{"compound": "CsV(SO4)2", "space_group": "P-3", "system": "(0001) surface, ending in half a plane of Cs over O, from the bulk band edges", "method": "HSE06", "ionization energy [eV]": 5.12}
{"compound": "BaHgSe2", "space_group": "Pmc21", "system": "N on Se's site, site 2b at 0.5 0.02 0.28, in the growth that favours it most", "method": "r2SCAN+rVV10 with HSE06 band edges", "ΔHf (EF = E_VBM + Eg/2) [eV]": 4.39}
{"compound": "LiAl(NH2)4", "space_group": "P21/c", "system": "Li vacancy, in equilibrium with the phases into which the crystal would decompose", "method": "r2SCAN+rVV10 with HSE06 band edges", "remark": "further charges may be stable", "ΔHf (EF = E_VBM + Eg/2) [eV]": 2.37}
{"compound": "Ca2Al2Sn2O9", "space_group": "No. 60", "system": "antisite Sn on the Al sublattice (Sn_{Al})", "method": "r2SCAN with HSE06 band edges", "remark": "further charges may be stable", "number of unpaired electrons (q = +1)": 0.00, "number of unpaired electrons (q = 0)": 1}
{"compound": "Ge7Si25", "space_group": "No. 1", "system": "(-212)-oriented surface, Ge2Si14-terminated, with Ge5Si11 beneath, from the bulk band edges", "method": "HSE06", "EA [eV]": 4.13}
{"compound": "K2(OH)Br", "space_group": "No. 11", "system": "O self-interstitial (O_{i})", "method": "r2SCAN with HSE06 band edges", "number of unpaired electrons (q = +1)": 1, "number of unpaired electrons (q = 0)": 0.00, "number of unpaired electrons (q = -1)": 1, "number of unpaired electrons (q = -2)": 0.00}
{"compound": "LiFe6Ge4", "space_group": "R-3m", "system": "(0001) surface, ending in LiGe2 over 3 Fe", "method": "r²SCAN", "workfunction [eV]": 4.29}
{"compound": "BiCo2BP2O10", "space_group": "No. 11", "system": "(011)-oriented surface, O-terminated, with O, O and P beneath", "method": "r2SCAN+U", "local magnetic moment of the topmost Co atoms [Bohr magnetons]": 2.54}